First-principles data

When interstitial H near the SiO₂/Si₀.₇₅Ge₀.₂₅(110) interface, with the Si₀.₇₅Ge₀.₂₅ strained to Si (0.6-Å depth in Si₀.₇₅Ge₀.₂₅ relative to interface 2, 2 Si first neighbours at q = +1 versus 1 at q = -1) is calculated with HSE06 (remark: one site in one model; a metastable level; this method missed its lab check; includes rebonding), the vertical charge transition level above the Si₀.₇₅Ge₀.₂₅ VBM (charge 0 → -1) is 0.90 eV, the E_relax after vertical transition (0 → -1) is 0.61 eV, the vertical charge transition level above the Si₀.₇₅Ge₀.₂₅ VBM (charge -1 → 0) is -0.12 eV, the E_relax after vertical transition (-1 → 0) is 0.42 eV and the mass-weighted distortion ΔQ (0/-1) is 3.0 amu^½ Å.